crystal; space group; method; result
Cu2ZrSn2S5; C2/m; DFT-HSE06; "computed smallest direct band-gap energy Eg,dir 1.19 eV; computed Eg (with SOC) 0.70 eV; computed minimum direct band gap with spin-orbit coupling 1.18 eV"
K2YNpS4; P2/m; DFT-HSE06; computed smallest direct band-gap energy Eg,dir 1.50 eV
CaPdF4; I4/mcm; GW (G0W0 from r2SCAN); "computed smallest direct band-gap energy Eg,dir 4.91 eV; quasi-particle pole strength at the valence band top 0.77; quasi-particle pole strength at the conduction band bottom 0.77; computed Eg (with SOC) 4.88 eV; computed minimum direct band gap with spin-orbit coupling 4.88 eV"
Ca2MnVO7; Cm; DFT-HSE06; computed smallest direct band-gap energy Eg,dir 3.38 eV
CuNiPdO4; Imma; DFT-HSE06; computed smallest direct band-gap energy Eg,dir 1.34 eV
K3Cr(O2)4; I-42m; DFT-HSE06; computed smallest direct band-gap energy Eg,dir 3.94 eV
TiSi2O6; Pbca; DFT-HSE06; "computed smallest direct band-gap energy Eg,dir 5.97 eV; computed Eg (with SOC) 5.96 eV"
AuScSnS3; Cmcm; DFT-HSE06; "computed smallest direct band-gap energy Eg,dir 1.74 eV; computed Eg (with SOC) 0.98 eV; computed minimum direct band gap with spin-orbit coupling 1.61 eV"
Rb2BaOs2O7; I4/mmm; DFT-HSE06; computed smallest direct band-gap energy Eg,dir 2.27 eV
C12H12Cu2O4S4; P2_1/c; DFT-HSE06; "computed smallest direct band-gap energy Eg,dir 2.90 eV; computed Eg (with SOC) 2.86 eV"
AgGaO(SO4); C2/c; DFT-r2SCAN; computed smallest direct band-gap energy Eg,dir 2.69 eV
C4H18Cl4MnN8O4; P21/c; DFT-HSE06; computed smallest direct band-gap energy Eg,dir 4.77 eV